First-principles data

AlN, O_N–Ge_Al complex, charge +1, spin 1/2, about Cs symmetry, nucleus: Al with 4 N at 1.87 to 1.90 Å, 6.31 Å from the atom with the most spin, mean of 2 alike by r2SCAN on HSE06 geometries (remark: this charge is never the stable one) → quadrupole coupling constant CQ(²⁷Al) 2.02 MHz, net unpaired spin inside the atomic Voronoi polyhedron 0.002 electrons
indium- and gadolinium-codoped wurtzite AlN, with 8.33% and 8.33% of cation sites occupied, respectively, zero stress, one Al40In4Gd4N48 special quasirandom structure (SQS), single-domain by DFT (LDA) (remark: the same calculation in r2SCAN+rVV10 missed its lab check) → d33 piezoelectric coefficient 7.3 pm/V, d31 piezoelectric coefficient -3.2 pm/V, d15 piezoelectric coefficient -4.5 pm/V, piezoelectric strain coefficient d33,f of a laterally clamped film, along c 4.99 pm/V
diamond (C), I_C, defect charge of +1 by PBEsol (partly with r2SCAN force constants) + T-matrix (remark: not checked against measurements; from a small supercell, whose images affect the defect strongly; the force constants are rough) → lowest phonon resonance frequency (sharp or broad resonance) in the scattering phase shifts 5.5 THz
elementary step MoO2(CH3)I* + H* → MoO2I* + CH4* on Mo(111) by harmonic transition-state theory on optB88-vdW//rev-vdW-DF2 (remark: the same calculation in rev-vdW-DF2 missed its lab check on barriers) → common logarithm of the rate constant of the forward reaction in s⁻¹ per site, at 200 °C and unit coverages 4.0, common logarithm of the rate constant of the forward reaction in s⁻¹ per site, at 300 °C and unit coverages 5.8, common logarithm of the rate constant of the forward reaction in s⁻¹ per site, at 400 °C and unit coverages 7.0
amorphous indium gallium zinc oxide with an atomic ratio of In:Ga:Zn = 3:1:1, O atom (bonded to 1 In, 1 Ga and 1 Zn; 2.53 Å from the defect) at an O vacancy (charge +2; the missing O was bonded to 2 In and 1 Ga; nearest metals Ga at 1.7 Å, In at 2.1 Å, In at 2.3 Å, In at 3.2 Å and Ga at 3.3 Å) by LAK on r2SCAN geometries (remark: such values missed their lab check; a learned potential made the glass) → ¹⁷O QCC (C_Q) 4.43 MHz
alpha-quartz SiO2, Sn_Si–S_O complex, charge +3, spin 1/2, about C1 symmetry, nucleus: O with 2 Si at 1.62 Å, 2.86 Å from the atom with the most spin by r2SCAN on HSE06 geometries (remark: in a test radical the isotropic part was over 25% off the all-electron value) → ¹⁷O Fermi contact term -17.6 MHz, ¹⁷O anisotropic hfi parameter (A∥ − a)/2 -3.96 MHz
Al2Sc (Fd-3m), free-standing 1.96 nm thick (111) film, 17 atomic layers, both faces Al-terminated and cut 1.64 Å above the next Sc layer, 300 K, current along [10-1] by RPBE on rescaled r2SCAN geometries (remark: not checked against measurements) → width-normalised Sharvin conductance GSh/W 10.6 G₀/nm, area-specific ballistic conductance G_bal/A 0.413 ×10¹⁵ S/m², ballistic conductance per unit area normalised by its bulk value 0.775, (σ/τ)/(σ/τ)_bulk at equal constant τ 0.650
HfO2 (Pca21), Ti on Hf's site next to interstitial H, charge -2, spin 1/2, about C1 symmetry, nucleus: Hf with 7 O at 2.05 to 2.22 Å, 3.4 Å from the atom with the most spin by hybrid DFT (HSE06) (remark: hardly checked against measurements for such a metal; the electron may be partly the host's own; the isotropic part lacks core polarization) → hafnium-177 hyperfine interaction tensor eigenvalue closest to zero 5.32 MHz, ¹⁷⁷Hf principal hyperfine coupling constant (middle by magnitude) 5.63 MHz, ¹⁷⁷Hf A-tensor eigenvalue of largest magnitude 5.82 MHz
ordered Mg0.75Cd0.25Te (P-43m), Ag_Cd, chemically ordered alloy by r2SCAN+rVV10 → Bader charge of the Ag atom in charge state -1 0.14 e
amorphous Hf2Si2O5N2, reaction Hf-O + NH3 → Hf-NH2 + H-O of one molecule with one Hf-O bond, at one 2.03 Å bond picked as typical, with the attacked Hf bonded to 5 O and 1 N, and the leaving O to 1 Si and 2 Hf at angles of 84° and 131° to the bond by r2SCAN on r2SCAN+rVV10 geometries (remark: barely checked against measurements; a learned potential made the glass; other bonds change too; probably about 0.2 eV too low, to judge by coupled cluster on molecules; the search is unsure in glasses with a metal; includes the molecule's move from another atom, where it may react more easily; the attacked bond doesn't fully break) → barrier to reaction from the molecule's energetically most favourable state beside the bond 1.72 eV
aqueous H2O2 with HF oxidizing the Ge-Ge bond of the germanium model cluster GeH2(GeH3)-GeH3, concerted oxidation pathway, 3 extra explicit waters, 1 mol L⁻¹ pre-associated etchant by LC-ωPBE-D3(BJ)/SMD//B3LYP-D4 (remark: this method missed its lab check; B3LYP-D4 and ωB97M-V disagree, so the saddle may be misplaced; ωB97M-V's barriers for Ge and SiGe are far above those from measured etch rates) → log10 of the pseudo-first-order Eyring rate constant per bond in s⁻¹ at 25 °C and 1 mol/L preassociated etchant -20.9
gaseous Mo(C6H6)(CO)3, name: (benzene)tricarbonylmolybdenum by binary-encounter-Bethe (BEB) theory on G0W0 levels//ωB97X-D3(BJ) (remark: not checked against measurements) → σ_ion (total, electron impact, 50 eV) 27.9 Å², σ_ion (total, electron impact, 70 eV) 29.7 Å², σ_ion (total, electron impact, 100 eV) 29.2 Å², σ_ion (total, electron impact, 200 eV) 23.6 Å², σ_ion (total, electron impact, 500 eV) 14.1 Å², σ_ion (total, electron impact, 1000 eV) 8.60 Å²
amorphous In-Zn oxide (In:Zn = 5:1), In atom (neighbours O at 2.11, 2.11, 2.17 and 2.22 Å; H at 1.77 Å; nearest metal Zn at 3.18 Å; 1.77 Å from the defect) at an O vacancy holding one H (charge -1; as H on metal; the missing O was bonded to 3 In; nearest metals In at 1.9 Å, In at 2.0 Å, In at 3.4 Å, In at 3.5 Å and Zn at 3.5 Å) by LAK on r2SCAN geometries (remark: such values missed their lab check, which had only other elements; a learned potential made the glass; it may ionize in a larger cell; metals trap two of the electrons, and in HSE06 such forms are almost never as stable as charge +1) → quadrupole coupling constant C_Q of ¹¹⁵In -167 MHz, electric field gradient asymmetry parameter 0.64
otherwise uncovered (110) surface of InSb, reaction H* + H* → H2(g) (recombinative desorption) at two top atoms that face each other across a trough (In-H and Sb-H), cell cross-section 1.80 nm² parallel to the surface by transition-state theory on rev-vdW-DF2//r2SCAN+rVV10 (remark: r2SCAN+rVV10 missed its lab check on barriers) → log10 of the rate constant in s⁻¹ at 300 °C 9.2, log10 of the rate constant in s⁻¹ at 400 °C 9.7, log10 of the rate constant in s⁻¹ at 500 °C 10.1
ZnEt2 adsorbed on fluorinated rutile GeO2(110), with 5.6 terminal F and 5.6 bridging F per nm², molecular adsorption, coverage 0.93 nm⁻² by r2SCAN+rVV10 (remark: the gap nearly closes, so it's sensitive to the cell and method) → Ec^nl contribution to E_ads -0.37 eV
non-crystalline In2O3, In atom (bonded to 6 O at 2.14 to 2.29 Å), quenched, defect-free, sample ID 7 by LAK on r2SCAN geometries (remark: such values missed their lab check, which had only other elements; a learned potential made the glass) → quadrupole coupling constant C_Q of ¹¹⁵In 189 MHz
Si, Cr_i–Au_Si complex, charge +1, spin 1, about C3v symmetry, nucleus: Si with 4 Si at 2.34 to 2.41 Å and 1 Cr at 2.50 Å, 2.5 Å from the atom with the most spin, mean of 3 alike by hybrid DFT (HSE06) (remark: may be spin-contaminated; the isotropic part lacks core polarization) → smallest-magnitude principal value of the ²⁹Si hyperfine tensor 16.3 MHz, intermediate-magnitude principal value of the ²⁹Si hyperfine tensor 20.4 MHz, ²⁹Si A-tensor eigenvalue of greatest magnitude 26.1 MHz
amorphous indium gallium zinc oxide with an atomic ratio of In:Ga:Zn = 3:2:1, In atom (bonded to 5 O and 1 H; to 5 O without the defect; 1.89 Å from the defect) at interstitial H (charge -1; as H on metal; nearest metals In at 1.9 Å, In at 1.9 Å, Zn at 2.3 Å, In at 2.7 Å and Ga at 3.3 Å) by LAK on r2SCAN geometries (remark: such values missed their lab check, which had only other elements; a learned potential made the glass; usually not the lowest form at this charge) → quadrupole coupling constant C_Q of ¹¹⁵In -164 MHz
SiH2OC(CF3)(CHC(CF3)(O)) adsorbed on Ir(100) by optB88-vdW//rev-vdW-DF2 (remark: the same calculation in rev-vdW-DF2 missed its lab check) → formation energy with respect to gaseous H2O, CH4, SiH4, HF and H2 5.86 eV
gaseous AlMe2(NHMe), name: dimethyl(methylamido)aluminium by binary-encounter-Bethe (BEB) theory on G0W0 levels//ωB97X-D3(BJ) (remark: not checked against measurements) → σ_ion (total, electron impact, 10 eV) 0.148 Å², σ_ion (total, electron impact, 12 eV) 0.788 Å², σ_ion (total, electron impact, 15 eV) 2.43 Å², σ_ion (total, electron impact, 20 eV) 6.15 Å², σ_ion (total, electron impact, 30 eV) 11.2 Å², σ_ion (total, electron impact, 50 eV) 15.0 Å²
H* on Ru(0001) with 9.8 pre-adsorbed H* per nm², 1.02 nm² of surface per periodic cell by optB88-vdW//rev-vdW-DF2 (remark: the same calculation in rev-vdW-DF2 missed its lab check on clean surfaces) → formation energy E_f with respect to gaseous H2 -0.46 eV, E_ads − E_ads(clean surface), positive if weaker 0.09 eV
GaF3 in the amorphous phase, reaction Ga* + 3 F* + 2 HCOOH(g) → Ga vacancy + GaF(HCOO)2(g) + 2 HF(g) at a top Ga atom (originally bonded to 5 F), simulation cell with a 1.39 nm² cross-section parallel to the surface by ωB97M-V//r2SCAN+rVV10 (remark: r2SCAN+rVV10 missed its lab check on which materials etch; one site of one small amorphous model) → overall reaction energy, normalized per atom removed 2.42 eV
amorphous In-Ga oxide (In:Ga = 1:2), O atom (bonded to 1 In and 2 Ga; 3.98 Å from the defect) at interstitial H (charge +1; as a hydroxyl; nearest metals Ga at 2.6 Å, Ga at 2.6 Å, Ga at 2.7 Å, Ga at 3.1 Å and In at 3.3 Å) by DFT (r2SCAN) (remark: such values missed their lab check; a learned potential made the glass; includes a lasting rearrangement of the glass) → ¹⁷O QCC (C_Q) 3.34 MHz, electric field gradient asymmetry parameter 0.81
N-substituted o-ZrO2 (Pca2₁, polar) with N on 3.12% of anion sites and compensating vacancies on 1.56% of O sites, (001) film at 0% biaxial strain (Zr32O61N2 cell), homogeneous reversal with exchange of polar and spacer layer roles by r2SCAN+rVV10 (remark: not checked against measurements) → energy barrier to polarisation reversal, ΔEb 49.1 meV per formula unit, energy offset of the reversed-polarization state from the starting state, without dopant migration 32.6 meV per formula unit, Psp (half the switching charge along c) 50.7 μC/cm²